Pb₃CdS₂Se₂ [No. 160] by DFT-PBEsol => energy of formation -0.53 eV per atom